Computed values

DFT-r2SCAN predicts that tetragonal Os₃Ge [P4/mmm, no. 123] has a formation energy of 0.29 eV/atom.
DFT-HSE06 gives hexagonal Ta₇YO₁₉ [P-6c2, no. 188] a net magnetic moment of 0.00 μB/atom.
DFT-r2SCAN predicts that monoclinic HgCu₂SiSe₂S₂ [C2, no. 5] has a volume of 20.8 Å³/atom.
DFT-r2SCAN predicts that orthorhombic Pt₂ErSi(100) [Pnma, no. 62] has a surface energy of 1.66 J/m2.
the study of a defect (r2SCAN, against HSE06's band edges) gives Hᵢ in tetragonal SnBeCu₂Se₄ [I-4, no. 82] a defect's formation energy in mid-gap, under the growth that favours it of 1.66 eV.
HSEsol gives monoclinic Sn₃Ba₂O₈ [C2/m, no. 12] a formation energy of -2.19 eV/atom.
r2SCANh predicts that monoclinic Nb₁₂Bi₃LuO₃₆ [Cm, no. 8] has a calculated band gap with spin-orbit coupling of 3.41 eV, a density of 6.30 g/cm³ and an energy above competing phases of 20 meV/atom.
DFT-r2SCAN predicts that tetragonal CuNdSb₂ [P4/nmm, no. 129] has a formation energy of -0.77 eV/atom.